formula, symmetry, case, method, remark, lowest barrier to long-range interstitial Cu migration with the HSE06 hybrid functional [eV]
ZnB2O4, I-4, "ion: Cu, by: interstitial, directions: 1", "HSE06 (on a learned potential's structures, which DFT didn't relax again where its forces were small, with any size correction from that potential's own relaxations, and in HSE06's lattice)", -, 1.60
Sc2YLuO6, R-3, "ion: Cu, by: interstitial, directions: 1", "a search for hops corrected in HSE06 (with a learned potential, which alone relaxed some or all structures)", -, 1.59
Rb4SO4Te, Pmc2_1, "ion: Cu, by: interstitial, directions: 1", "HSE06 (on a learned potential's structures, which DFT didn't relax again where its forces were small, with any size correction from that potential's own relaxations, and in HSE06's lattice)", -, 1.11
Gd2Ge2O7, Fd-3m, "ion: Cu, by: interstitial, directions: 1", "a search for hops corrected in HSE06 (with a learned potential, which alone relaxed some or all structures)", here with no correction for the supercell's size, 1.84
Bi2O3, P-42_1c, -, "HSE06 (on a learned potential's structures, which DFT didn't relax again where its forces were small, with any size correction from that potential's own relaxations, and in HSE06's lattice)", -, 0.48
MnGeO3 ilmenite, -, "ion: Cu, by: interstitial, directions: 1", "HSE06 (on a learned potential's structures, which DFT didn't relax again where its forces were small, with any size correction from that potential's own relaxations, and in HSE06's lattice)", -, 0.91
Ti4BaO9, Pmmn, -, "a search for hops corrected in HSE06 (with a learned potential, which alone relaxed some or all structures)", -, 0.49
Al3ZnGeN5, C222_1, -, "a search for hops corrected in HSE06 (with a learned potential, which alone relaxed some or all structures)", -, 1.38
Hf9Y20N32, R32, "ion: Cu, by: interstitial, directions: 1", "HSE06 (on a learned potential's structures, which DFT didn't relax again where its forces were small, with any size correction from that potential's own relaxations, and in HSE06's lattice)", -, 5.87
MgAs2O6, P42/mnm, "ion: Cu, by: interstitial, directions: 1", "HSE06 (on a learned potential's structures, which DFT didn't relax again where its forces were small, with any size correction from that potential's own relaxations, and in HSE06's lattice)", here with no correction for the supercell's size, 0.89
SnCa6O8, Fm-3m, "ion: Cu, by: interstitial, directions: 1", "HSE06 (on a learned potential's structures, which DFT didn't relax again where its forces were small, with any size correction from that potential's own relaxations, and in HSE06's lattice)", here with no correction for the supercell's size, 3.44
SrTa2O6, R32, "ion: Cu, by: interstitial, directions: 1", "HSE06 (on a learned potential's structures, which DFT didn't relax again where its forces were small, with any size correction from that potential's own relaxations, and in HSE06's lattice)", -, 3.74
Mg11Al6Ti6O32, C2/m, -, "HSE06 (on a learned potential's structures, which DFT didn't relax again where its forces were small, with any size correction from that potential's own relaxations, and in HSE06's lattice)", here with no correction for the supercell's size, 3.19
Sn2MnO5, P-1, -, "HSE06 (on a learned potential's structures, which DFT didn't relax again where its forces were small, with any size correction from that potential's own relaxations, and in HSE06's lattice)", -, 0.25
Ta4Mg9Li10O24, P1, "ion: Cu, by: interstitial, directions: 1", "a search for hops corrected in HSE06 (with a learned potential, which alone relaxed some or all structures)", -, 3.96
MoScO3, R-3, "ion: Cu, by: interstitial, directions: 1", "a search for hops corrected in HSE06 (with a learned potential, which alone relaxed some or all structures)", -, 1.37
Hf3YN5, Cmcm, "ion: Cu, by: interstitial, directions: 1", "HSE06 (on a learned potential's structures, which DFT didn't relax again where its forces were small, with any size correction from that potential's own relaxations, and in HSE06's lattice)", -, 3.98
LuSiBO5, P2_1/c, "ion: Cu, by: interstitial, directions: 1", "a search for hops corrected in HSE06 (with a learned potential, which alone relaxed some or all structures)", -, 3.74
Nd3Si6N11, P4bm, "ion: Cu, by: interstitial, directions: 1", "HSE06 (on a learned potential's structures, which DFT didn't relax again where its forces were small, with any size correction from that potential's own relaxations, and in HSEsol's lattice)", -, 3.92
Mn3V2O8, P4332, "ion: Cu, by: interstitial, directions: 1", "a search for hops corrected in HSE06 (with a learned potential, which alone relaxed some or all structures)", -, 1.56
Be2Si3C4, P-42m, "ion: Cu, by: interstitial, directions: 1", "HSE06 (on a learned potential's structures, which DFT didn't relax again where its forces were small, with any size correction from that potential's own relaxations, and in HSE06's lattice)", -, 1.84
pyrochlore Pt2Dy2O7, -, "ion: Cu, by: interstitial, directions: 1", "a search for hops corrected in HSE06 (with a learned potential, which alone relaxed some or all structures)", -, 2.20
FeIn2CrO6, R3, -, "HSE06 (on a learned potential's structures, which DFT didn't relax again where its forces were small, with any size correction from that potential's own relaxations, and in HSE06's lattice)", here with no correction for the supercell's size, 0.81
tetragonal Lu2Ge2O7, -, "ion: Cu, by: interstitial, directions: 1", "HSE06 (on a learned potential's structures, which DFT didn't relax again where its forces were small, with any size correction from that potential's own relaxations, and in B3LYP's lattice)", -, 1.38
FeTlO3, Pnma, "ion: Cu, by: interstitial, directions: 1", "a search for hops corrected in HSE06 (with a learned potential, which alone relaxed some or all structures)", -, 0.33
Ti4Fe3CaO12, Im-3, -, "HSE06 (on a learned potential's structures, which DFT didn't relax again where its forces were small, with any size correction from that potential's own relaxations, and in HSE06's lattice)", -, 0.4
LaSiBO5, P2_1/c, "ion: Cu, by: interstitial, directions: 1", "HSE06 (on a learned potential's structures, which DFT didn't relax again where its forces were small, with any size correction from that potential's own relaxations, and in HSE06's lattice)", -, 2.74
BaSi4O9, P321, "ion: Cu, by: interstitial, directions: 1", "a search for hops corrected in HSE06 (with a learned potential, which alone relaxed some or all structures)", -, 1.30